Calculated properties

- isolated system of one neutral indium atom and one neutral lanthanum atom, for the lowest state found, signed by the polarity of the lanthanum end: scalar-relativistic r²SCAN electric dipole moment at an internuclear distance of 1.4 Å 6.67 D, electric dipole moment at an internuclear distance of 1.5 Å 7.07 D, electric dipole moment at an internuclear distance of 1.6 Å 7.22 D, electric dipole moment at an internuclear distance of 1.8 Å 7.05 D, electric dipole moment at an internuclear distance of 2 Å 6.81 D, electric dipole moment at an internuclear distance of 2.2 Å 6.63 D
- bare Cu(111), reaction [CH3S]* + Ru(EtCp)2 → EtCp* + [CH3S]Ru(EtCp)* (Ru(EtCp)2 = bis(ethylcyclopentadienyl)ruthenium) at a full inhibitor layer of methanethiol (bound by MeSH → CH3S* + ½ H2; 6.1 per nm²), 1.48 nm² cell: r²SCAN+rVV10 (remark: not checked against measurements; a product has no bond to the surface, and might desorb) ΔE, separated reactants → adsorbed products 1.11 eV
- SF6 adsorbed on hydroxylated rutile SnO2(110), with 4.7 terminal OH and 4.7 bridging OH per nm², coverage 0.78 per nm², intact: r²SCAN+rVV10 shortest non-bonded adsorbate F to surface H distance 2.48 Å, largest change in S-F bond length on adsorption 0.002 Å
- the aqueous equilibrium [Al(H2O)6]³⁺ + CH3O3S⁻ ⇌ [Al(CH3O3S)(H2O)5]²⁺ + H2O, ligand, in any protonation state: methanesulfonate: ωB97M-V/SMD//B3LYP-D4 with 12 explicit outer waters (remark: this method missed its lab check; the method's mean absolute error on like measurements is 1.8 log units) log K for binding at 25 °C 1.0, Δ_rG⦵(25 °C) -6.0 kJ mol⁻¹
- amorphous In-Ga-O with In:Ga = 1:2, In atom (with a share of the trapped electrons; neighbours O at 2.13, 2.23, 2.32 and 2.64 Å; nearest metal In at 2.88 Å; 2.04 Å from the defect) at an O vacancy holding one H (charge -1; as H on metal; the missing O was bonded to 4 In; nearest metals In at 2.0 Å, In at 2.1 Å, In at 2.2 Å, In at 2.8 Å and Ga at 3.3 Å): r²SCAN ΔSCF (remark: not checked against measurements; a learned potential made the glass; metals trap two of the electrons, and in HSE06 such forms are almost never as stable as charge +1; without the cell's charged background, about 0.2 eV higher per unit of positive charge) In 3d XPS binding energy shift vs. the mean over In atoms in the defect-free film -0.04 eV
- Gd substituting for Zr at the 180° domain wall on (010) in ferroelectric orthorhombic (Pca2_1) ZrO2, tetragonal mode in antiphase across the wall, in-register polar layers (Pbca-like), -1 charge state, defect position (0, 0, 0) in nonpolar parent cell units, one defect every 54 Å² of wall, wall motion via oxygen crossing the cation layer: HSE06 on r²SCAN+rVV10 geometries (remark: not checked against measurements; uncorrected for its images' field, which can attract the wall) migration barrier for the domain-wall step through the defect, easier direction 0.851 eV, energy barrier for the domain wall to step through the defect in the harder direction 0.882 eV, largest overall uphill energy for the domain wall to get past the defect, easier of the two directions 0.851 eV, overall energy barrier for the domain wall to pass the defect, harder direction 0.882 eV
- isolated system of one neutral calcium atom and one neutral iridium atom, lowest of the calculated electronic states: scalar-relativistic r²SCAN energy of the next electron configuration found above the lowest at 0.3 Å separation 0.17 eV, energy of the next electron configuration found above the lowest at 0.35 Å separation 0.51 eV, energy of the next electron configuration found above the lowest at 0.4 Å separation 0.60 eV, energy of the next electron configuration found above the lowest at 0.45 Å separation 0.84 eV, energy of the next electron configuration found above the lowest at 0.5 Å separation 0.50 eV, energy of the next electron configuration found above the lowest at 0.6 Å separation 0.43 eV
- gas-phase reaction Ti(OiPr)4 → TiH(OiPr)3 + Me2CO: transition-state theory on ωB97M-V//PBE0-D3(BJ) (remark: not checked against measurements; the saddle lies below the separated products) log10 of the high-pressure-limit rate constant in s⁻¹ at 200 °C -7.2, log10 of the high-pressure-limit rate constant in s⁻¹ at 300 °C -3.5, log10 of the high-pressure-limit rate constant in s⁻¹ at 400 °C -0.9
- aqueous cleavage of the Al-O bond of Al(OH)2(H2O)-OSi(OH)3 (a cluster model of a silicate of Al) by water (helped by NH3), hydrolysis in 1 M etchant with 3 extra explicit solvent waters: LC-ωPBE-D3(BJ)/SMD//B3LYP-D4 (remark: this method missed its lab check; the change with temperature is unreliable; the metal has fewer neighbors than in many solids, so may react far more easily than its film; the metal may hold too few waters; ωB97M-V's barriers on metals are below measured ones; forms with a further bridge, which can be much lower, were left out) log10 of the Eyring rate constant per bond (s⁻¹) at 80 °C and 1 M etchant 0.6
- hydroxylated anatase TiO2(001), with 4.7 terminal OH per nm², Cl atom (in Cl3Hf; bonded to Hf; Cl-Hf 2.35 Å; one of 2 alike) of the adsorbed product of the step O-H* + HfCl4 → O-HfCl3* + HCl, coverage 0.78 per nm²: r²SCAN on r²SCAN+rVV10 geometries (remark: the real surface's full reconstruction is left out; the product may have lower forms) initial-state Bader charge of Cl (no core hole) -0.62 e, Cl Bader charge (core-hole state, incl. hole charge) 0.09 e, core-hole-induced increase in the adsorbate's Bader electron count (overestimates CT) 0.17, initial-state Cl 2p3/2 CLS range over like atoms (max − min) 0.12 eV
- Σ31 (7-32)[11-2] symmetric tilt grain boundary in CsCl-type RuAl: PBEsol (remark: not checked against measurements) interfacial energy of the grain boundary 1.749 J/m²
- reaction Ru(EtCp)2(g) + 4 HCHO(g) → Ru(s) + 7 C2H2(g) + 4 CO(g) + 6 H2(g): ωB97M(2) with measured sublimation enthalpies (remark: the same calculation in ωB97M-V missed its lab check) ΔH_298K for the reaction 16.43 eV
- oxygen vacancy in amorphous gallium–zinc oxide (Ga:Zn atomic ratio 2:1), sample #7, 168 atoms: HSE06 (relaxed in HSE06) + transition-state theory with r²SCAN prefactors (remark: a learned potential made the glass; not checked against measurements; corrected for the glass's own relaxation) log10 of the effective defect diffusivity in cm²/s at 100 °C, Fermi level at the conduction band minimum, including trapping at charge 0 -25.7, log10 of the effective defect diffusivity in cm²/s at 200 °C, Fermi level at the conduction band minimum, including trapping at charge 0 -20.6, log10 of the effective defect diffusivity in cm²/s at 300 °C, Fermi level at the conduction band minimum, including trapping at charge 0 -17.3, log10 of the effective defect diffusivity in cm²/s at 400 °C, Fermi level at the conduction band minimum, including trapping at charge 0 -15.0
- face-centered cubic Ir(100) with a 0.75 ML homoepitaxial adlayer of randomly occupied lattice sites, mean of 2 realizations, slab cross-section 118 Å²: r²SCAN + Boltzmann transport (remark: this method missed its lab check) 1 − p, with p the Fuchs specularity parameter (0 for specular reflection) 0.812, resistivity increase due to surface scattering times film thickness, per surface, for thick films 6.02 μΩ cm nm
- Rh35Al65 in the amorphous state, melt-and-quench structure, atoms held fixed: LDA + Kubo-Greenwood on PBEsol geometries (remark: the same calculation in r2SCAN missed its lab check on glasses; a learned potential made the glass) residual electrical resistivity ρ_res 204 uOhm cm
- amorphous SiOₓ (x = 1.75) containing one interstitial Li atom, charge q = +1, average of all cells: r2SCAN (remark: not checked against measurements; the glass is a bond-switching model) diffusion barrier for 10 Å of travel starting at the global-minimum site 0.72 eV
- layered hexagonal (held flat) AlN with La on 8.33% of the cation sites, clamped to the wurtzite phase's (0001) plane at -1% biaxial strain, one quasi-random Al44La4N48 cell: r²SCAN+rVV10 (remark: not checked against measurements) a 3.148 Å, cell length c 4.977 Å
- the reaction HCHO* → HCO* + H* on Co(0001): RPBE//rev-vdW-DF2 activation energy from the adsorbed reactant 0.23 eV, apparent activation barrier, referenced to the gas-phase reactant -0.02 eV
- gaseous GaHI, name: hydridoiodogallium: binary-encounter-Bethe (BEB) theory on Hartree-Fock orbitals with an ωB97M-V threshold (remark: not checked against measurements) σ_max (total electron-impact ionization) 9.11 Å², electron energy E_max at peak ionization cross section 56 eV
- Si(001)-(2×1):H with non-rebonded SB steps, reaction Si2H6(g) + H* → SiH3* + SiH4(g) (exchange with a surface group; the molecule's Si atom gives one of its own H atoms to the leaving group, and takes the surface's) at a surface Si atom at a step's edge, in-plane supercell area 4.73 nm²: ωB97M-V//r²SCAN+rVV10 with a CCSD(T) cluster correction (remark: not checked against measurements) reactant adsorption energy (negative if bound) -0.39 eV, reaction energy ΔE, separated reactants → separated products -0.21 eV, ΔE_rxn from the separated reactants to the adsorbed products, prior to desorption -0.48 eV, energy needed to release the adsorbed product into the gas phase 0.27 eV
- 3R-MoS2 in R3m, interstitial W: r²SCAN+rVV10 with HSE06 band edges (remark: a lower state may be missing; spin-orbit coupling matters here, and is left out; less sure for a partly filled d or f shell) E(2+/+) - E_VBM 0.57 eV, E_CBM - E(2+/+) 0.85 eV, E(+/0) - E_VBM 0.99 eV, E_CBM - E(+/0) 0.44 eV
- β-Si3N4(0001) slab terminated by 6.0 NH2 and 6.0 NH per square nanometer of surface, I atom (bonded to Si) of intact adsorbed SiH2I2, θ = 0.67 nm⁻²: HSE06 ΔSCF on r²SCAN+rVV10 geometries (remark: not checked against measurements) I 3d5/2 CLS vs. Si-bonded I in gas-phase SiH2I2 -2.72 eV
- Pd2PbBi in Cmc21, r²SCAN geometry, b < a < c setting: r²SCAN with spin–orbit coupling + Boltzmann transport with a constant relaxation time (remark: the same calculation in r2SCAN missed its lab check on Hall coefficients for a constant mean free path; a component's sign depends on the scattering that is assumed) low-field Hall coefficient R_0 for H ∥ a at T = 295 K -3.95 ×10⁻¹⁰ m³/C, weak-field ordinary Hall coefficient at 295 K with the magnetic field along the b axis 2.02 ×10⁻¹⁰ m³/C, normal Hall coefficient at 295 K in a weak magnetic field parallel to c (negative for n-type conduction) -1.02 ×10⁻¹⁰ m³/C, ordinary ⟨R_H⟩ (295 K, B → 0, orientation average) -0.984 ×10⁻¹⁰ m³/C
- otherwise H-terminated Si(001)-(2×1), reaction SiHCl3(g) → SiHCl2* + Cl* (dissociative adsorption; SiHCl2 goes to the Si atom and Cl to the Sb atom) at the two atoms of one dimer (bare Si and bare Sb), in-plane supercell area 2.36 nm²: RPBE//r²SCAN+rVV10 (remark: not checked against measurements; other bonds change too; the surface rearranged as it relaxed) E_rxn (product vs. separated reactants) 0.66 eV